Simulation summary

According to r2SCAN+rVV10 with HSE06 band edges, F-43m ZnTe(111)A on P-3m1 SrZn2As2(0001), fit 2 has a valence band step from SrZn2As2 to ZnTe of -0.323 eV and a conduction band step from SrZn2As2 to ZnTe of 0.623 eV. At the r2SCAN+rVV10 with HSE06 band edges level, Fm-3m NaCl(100) on I-42d CuInSe2(110) shows a valence band step from CuInSe2 to NaCl of -3.37 eV and a conduction band step from CuInSe2 to NaCl of 2.57 eV. At the r2SCAN+rVV10 with HSE06 band edges level, BiOBr(001) [P4/nmm] on a NaYS2(10-14) [R-3m] substrate shows a valence band step from NaYS2 to BiOBr of -2.05 eV and a conduction band step from NaYS2 to BiOBr of -2.44 eV. At the r2SCAN+rVV10 with HSE06 band edges level, ScAuSn(110) [F-43m] on a GaAs(110) [F-43m] substrate shows a valence band step from GaAs to ScAuSn of 0.803 eV and a conduction band step from GaAs to ScAuSn of -0.347 eV. At the r2SCAN+rVV10 with HSE06 band edges level, Cmc21 BaZnF4(010) on I-42d ZnSnAs2(110) shows a valence band step from ZnSnAs2 to BaZnF4 of -5.04 eV and a conduction band step from ZnSnAs2 to BaZnF4 of 1.48 eV. At the r2SCAN+rVV10 with HSE06 band edges level, TiS3(001) [P2_1/m] on an In2O3(100) [Ia-3] substrate shows a valence band step from In2O3 to TiS3 of 2.07 eV and a conduction band step from In2O3 to TiS3 of 0.558 eV. At the r2SCAN+rVV10 with HSE06 band edges level, TeO3(10-11) [R-3c] on a Si(111) [Fd-3m] substrate shows a valence band step from Si to TeO3 of -2.53 eV and a conduction band step from Si to TeO3 of -0.500 eV. According to r2SCAN+rVV10 with HSE06 band edges, RbLaO2(0001) [R-3m] on a BAs(111)A [F-43m] substrate, lattice match 3 has a valence band step from BAs to RbLaO2 of 0.163 eV and a conduction band step from BAs to RbLaO2 of 3.15 eV. According to r2SCAN+rVV10 with HSE06 band edges, Ge(111) [Fd-3m] on a CaF2(111) [Fm-3m] substrate has a valence band step from CaF2 to Ge of 4.88 eV and a conduction band step from CaF2 to Ge of -3.94 eV. At the r2SCAN+rVV10 with HSE06 band edges level, La3TaO7(001) [Cmcm] on a CsH(110) [Fm-3m] substrate shows a valence band step from CsH to La3TaO7 of -1.81 eV and a conduction band step from CsH to La3TaO7 of -0.107 eV. According to r2SCAN+rVV10 with HSE06 band edges, P42/mnm SnO2(110) on P41212 TeO2(101) has a valence band step from TeO2 to SnO2 of -1.10 eV and a conduction band step from TeO2 to SnO2 of -2.37 eV. According to r2SCAN+rVV10 with HSE06 band edges, I4/mmm Ba4Sb2O(001) on P41212 TeO2(100) has a valence band step from TeO2 to Ba4Sb2O of 2.89 eV and a conduction band step from TeO2 to Ba4Sb2O of -0.279 eV. At the r2SCAN+rVV10 with HSE06 band edges level, B6O(10-11) [R-3m] on a RuGa2(111) [Fddd] substrate shows a valence band step from RuGa2 to B6O of -1.60 eV and a conduction band step from RuGa2 to B6O of 0.615 eV. At the r2SCAN+rVV10 with HSE06 band edges level, Pm-3m LaAlO3(100) on Cmc21 Bi2SiO5(100) shows a valence band step from Bi2SiO5 to LaAlO3 of -0.0936 eV and a conduction band step from Bi2SiO5 to LaAlO3 of 1.04 eV. At the r2SCAN+rVV10 with HSE06 band edges level, LaAlO3(10-14) [R-3c] on a Sr3V2O8(01-12) [R-3m] substrate shows a valence band step from Sr3V2O8 to LaAlO3 of 0.381 eV and a conduction band step from Sr3V2O8 to LaAlO3 of 0.392 eV. According to r2SCAN+rVV10 with HSE06 band edges, I4/mmm SrO2(001) on F-43m InP(110) has a valence band step from InP to SrO2 of -1.30 eV and a conduction band step from InP to SrO2 of 2.03 eV. At the r2SCAN+rVV10 with HSE06 band edges level, AuI(001) [P4_2/ncm] on a GeSb2Te4(0001) [R-3m] substrate shows a valence band step from GeSb2Te4 to AuI of -0.544 eV and a conduction band step from GeSb2Te4 to AuI of 1.33 eV. According to r2SCAN+rVV10 with HSE06 band edges, SrY2O4(001) [Pnma] on a SiO2(100) [P4_12_12] substrate has a valence band step from SiO2 to SrY2O4 of 1.12 eV and a conduction band step from SiO2 to SrY2O4 of -1.13 eV. According to r2SCAN+rVV10 with HSE06 band edges, Fm-3m PbS(100) on Fm-3m NaBr(100) has a valence band step from NaBr to PbS of 2.74 eV and a conduction band step from NaBr to PbS of -2.16 eV. At the r2SCAN+rVV10 with HSE06 band edges level, Pna21 ZnSiN2(010) on Cmc21 Ca3Ti2O7(110) shows a valence band step from Ca3Ti2O7 to ZnSiN2 of 1.20 eV and a conduction band step from Ca3Ti2O7 to ZnSiN2 of 2.05 eV. According to r2SCAN+rVV10 with HSE06 band edges, InAs(110) [F-43m] on a BN(110) [F-43m] substrate has a valence band step from BN to InAs of 1.93 eV and a conduction band step from BN to InAs of -3.57 eV. At the r2SCAN+rVV10 with HSE06 band edges level, R-3c AlF3(11-20) on P21/c HfO2(10-1) shows a valence band step from HfO2 to AlF3 of -4.31 eV and a conduction band step from HfO2 to AlF3 of 0.771 eV. According to r2SCAN+rVV10 with HSE06 band edges, AlInAs2(100) [P-4m2] [zincblende (110)] on a Li3TaO4(001) [C2/c] substrate, lattice match 2 has a valence band step from Li3TaO4 to AlInAs2 of 3.66 eV and a conduction band step from Li3TaO4 to AlInAs2 of -1.10 eV. According to r2SCAN+rVV10 with HSE06 band edges, ZnCl2(010) [Pna2_1] on a TiO2(110) [P4_2/mnm] substrate has a valence band step from TiO2 to ZnCl2 of -0.0392 eV and a conduction band step from TiO2 to ZnCl2 of 2.15 eV. At the r2SCAN+rVV10 with HSE06 band edges level, P31c Si3N4(10-10) on P21/c LaTaO4(100) shows a valence band step from LaTaO4 to Si3N4 of 2.61 eV and a conduction band step from LaTaO4 to Si3N4 of 3.75 eV. According to r2SCAN+rVV10 with HSE06 band edges, PbZrO3(001) [Pbam] on a BaZrO3(100) [Pm-3m] substrate has a valence band step from BaZrO3 to PbZrO3 of 0.625 eV and a conduction band step from BaZrO3 to PbZrO3 of -0.520 eV. According to r2SCAN+rVV10 with HSE06 band edges, Fm-3m SrF2(111) on I-42d SiO2(001) has a valence band step from SiO2 to SrF2 of -0.228 eV and a conduction band step from SiO2 to SrF2 of 1.02 eV. According to r2SCAN+rVV10 with HSE06 band edges, Ba2In2O5(100) [Ima2] on a MgO(100) [Fm-3m] substrate has a valence band step from MgO to Ba2In2O5 of 2.49 eV and a conduction band step from MgO to Ba2In2O5 of -2.03 eV. At the r2SCAN+rVV10 with HSE06 band edges level, FeP2(010) [Pnnm] on a Ba4Sb2O(101) [I4/mmm] substrate shows a valence band step from Ba4Sb2O to FeP2 of -0.516 eV and a conduction band step from Ba4Sb2O to FeP2 of 0.143 eV. According to r2SCAN+rVV10 with HSE06 band edges, MnO2(100) [P4_2/mnm] on a Si(100) [Fd-3m] substrate has a valence band step from Si to MnO2 of -1.41 eV and a conduction band step from Si to MnO2 of -0.752 eV. At the r2SCAN+rVV10 with HSE06 band edges level, R-3m Bi2Se3(0001) on Cmc21 ZrGeTe4(010) shows a valence band step from ZrGeTe4 to Bi2Se3 of -0.908 eV and a conduction band step from ZrGeTe4 to Bi2Se3 of -1.32 eV. At the r2SCAN+rVV10 with HSE06 band edges level, PbF2(111) [Fm-3m] on a Li3P(0001) [P6_3/mmc] substrate shows a valence band step from Li3P to PbF2 of -3.19 eV and a conduction band step from Li3P to PbF2 of 0.957 eV.